Calculated properties

[r2SCAN] O₆Sc₂SnSr [R32]: hole conductivity effective mass (directional harmonic mean) = 1.615 m_0
[PBE] ordered Hf₀.₅Zr₀.₅Sn₀.₅Ge₀.₅O₄ [Pm], -1.5% strain applied along the [001] axis: hole conductivity effective mass (directional harmonic mean) = 1.814 m_0
[mBJ] ordered Hf₀.₇₅Zr₀.₂₅O₂ [I-42m] (remark: doubtful): hole conductivity effective mass (directional harmonic mean) = 1.496 m_0
[PBE] ordered Sn₀.₅Ge₀.₅S₂ [P3m1] (remark: doubtful): hole conductivity effective mass (directional harmonic mean) = 1.230 m_0
[LAK] Bi₂FeO₆Sc [R3]: hole conductivity effective mass (directional harmonic mean) = 1.690 m_0, maximum local spin moment = 4.125 μB
[PBEsol] omeiite (As₂Os) [Pnnm], under biaxial strain of +1.5% in the (010) plane, other dimensions fixed: hole conductivity effective mass (directional harmonic mean) = 1.155 m_0, E_strain = 10.02 meV/atom, mean in-plane stress σ∥ (positive = tensile) = 6.155 GPa
[r2SCAN] KTaO3 [R-3]: hole conductivity effective mass (directional harmonic mean) = 2.318 m_0
[PBE] AgCu₃O₂ [Cmce]: hole conductivity effective mass (directional harmonic mean) = 0.469 m_0
[revPBE+D3(BJ)] S₃Sb₂ [C2/m], -1.5% strain applied along the [100] axis (remark: doubtful: the k-points may have missed a band edge, or a crossing of bands): hole conductivity effective mass (directional harmonic mean) = 0.405 m_0
[PBE] LiAgCl2 [R-3m]: hole conductivity effective mass (directional harmonic mean) = 1.073 m_0
[PBEsol] Cd2SSe [P3m1], +2.25% biaxial strain in the (11-20) plane: hole conductivity effective mass (directional harmonic mean) = 0.231 m_0, E_strain = 6.187 meV/atom, mean in-plane stress σ∥ (positive = tensile) = 1.789 GPa
[PBEsol] BrClCs₂I₄Sn [I4mm], +1.5% equibiaxial strain in (001) (remark: doubtful): hole conductivity effective mass (directional harmonic mean) = 0.756 m_0